Computed values

O6Pt2Ti [P42/mnm] | first-order quasi-harmonic phonons in HSE06 (with r2SCAN's k-mesh correction) | volume at 300 K with vibrations by HSE06: 10.67 Å³ per atom | share of the positive part of the expansion at 300 K that modes with a negative Grüneisen parameter cancel, by HSE06: 10 %
P8RuTh [P-31c] | DFT-r2SCAN | volume: 18.6 Å³/atom
C4Ti4V [I4/m] | DFT-r2SCAN | density: 4.88 g/cm³ | energy above competing phases: 54 meV/atom | cohesive energy: 6.85 eV/atom | states at Fermi level: 0.41 per eV per atom
P8Si7 [P21/m] | DFT-HSE06 | calculated least direct gap: 1.77 eV | density: 1.98 g/cm³ | energy above competing phases: 23 meV/atom
F4LiLu [I41/amd] | DFT-r2SCAN | magnetic moment: 0.00 μB/atom
ScFe3Co4 [Im-3m] | DFT-r2SCAN | largest atomic moment: 3.12 μB | magnetisation: 1.76 T | size of the spin polarisation at Fermi level: 38 % | lead of parallel spins over the best other order: 210 meV per magnetic atom
Rb2Te3Zr [P21/c], (100) face | DFT-r2SCAN | ionization potential: 2.14 eV
Pd6PH3 [P4mm] | anisotropic Eliashberg theory in PBEsol | superconducting temperature by anisotropic Eliashberg theory: 0.6 K
Ba4In8AsP7 [P3m1], carriers: holes | HSE06 with spin-orbit coupling where it matters, at 300 K | density-of-states mass of the holes in HSE06: 0.22 mₑ
Sc2PdB3C3Bi [R3], temperature: 300 | Boltzmann equation in the hybrid HSE06 | lattice thermal conductivity in its worst direction at 300 K by the Boltzmann equation in HSE06: 3.30 W/(m K) | ratio of the best direction's lattice thermal conductivity to the worst's at 300 K by the Boltzmann equation in HSE06: 8.39 | mean width of the phonons, as a share of their frequency, at 300 K by the Boltzmann equation in HSE06: 1.02 % | share of the lattice thermal conductivity that is tunnelling between modes at 300 K by the Boltzmann equation in HSE06: 1.55 %
MgNa2Si [P63/mmc], temperature: 300 | Boltzmann equation in PET-MAD, on a structure that the potential relaxed and DFT didn't | mean lattice thermal conductivity at 300 K by the Boltzmann equation in a learned potential: 3.85 W/(m K) | lattice thermal conductivity in its best direction at 300 K by the Boltzmann equation in a learned potential: 4.21 W/(m K) | lattice thermal conductivity in its worst direction at 300 K by the Boltzmann equation in a learned potential: 3.14 W/(m K) | ratio of the best direction's lattice thermal conductivity to the worst's at 300 K by the Boltzmann equation in a learned potential: 1.34 | mean lattice thermal conductivity with one isotope of each element at 300 K by the Boltzmann equation in a learned potential: 3.89 W/(m K) | mean width of the phonons, as a share of their frequency, at 300 K by the Boltzmann equation in a learned potential: 2.18 %
K3Ba4AgZr4Nb4O24 [P-43m] | DFT-r2SCAN | bulk modulus: 176 GPa
NiCu2ZnGa [I4mm] | DFT-r2SCAN | formation energy: -0.17 eV/atom
B2CNd [Pmma] | DFT-r2SCAN | resistivity at 300 K: 17.4 μΩ cm
Ca2YCu [Cmcm] | DFT-r2SCAN | magnetic moment: 0.00 μB/atom
O6RhSc3 [R-3], temperature: 300 | Boltzmann equation in PET-MAD, on a structure that the potential relaxed and DFT didn't | mean lattice thermal conductivity at 300 K by the Boltzmann equation in a learned potential: 16.24 W/(m K) | lattice thermal conductivity in its best direction at 300 K by the Boltzmann equation in a learned potential: 16.58 W/(m K) | lattice thermal conductivity in its worst direction at 300 K by the Boltzmann equation in a learned potential: 15.55 W/(m K) | ratio of the best direction's lattice thermal conductivity to the worst's at 300 K by the Boltzmann equation in a learned potential: 1.07 | mean lattice thermal conductivity with one isotope of each element at 300 K by the Boltzmann equation in a learned potential: 16.24 W/(m K) | mean width of the phonons, as a share of their frequency, at 300 K by the Boltzmann equation in a learned potential: 1.00 %
AlMnSi [P4/nmm] | HSE06 with spin-orbit coupling where it matters, at 300 K | density-of-states mass of the electrons in HSE06: 5.61 mₑ
Ba2Pr3Cu4 [Immm] | r2SCAN+rVV10 (remark: 4f moments left out) | magnetic moment: 0.00 μB/atom
TaMoN [P4/nmm] | r2SCAN, from the Fermi surface | mean plasma frequency: 5.54 eV
Cd2MgSb6 [I4122], (111) face | r2SCAN+rVV10 (remark: perhaps lowered by a distortion) | surface energy: 0.59 J/m2
F2LiNbO2 [P21] | r2SCANh, of the electrons alone, at long wavelengths | birefringence: 0.453 | refractive index: 1.867
B2O3 [Cc] | DFT-HSE06 | calculated least direct gap: 9.84 eV | density: 3.23 g/cm³ | energy above competing phases: 96 meV/atom [lab value: B2O3 (amorphous): density = 1.84 g/cm³ (commercial glass, from specific gravity)]
S2Ta3 [Aem2] | r2SCAN, from the Fermi surface | mean plasma frequency: 0.58 eV
HfIrLuPtSb2 [R3m] | r2SCAN+rVV10 | formation energy: -1.14 eV/atom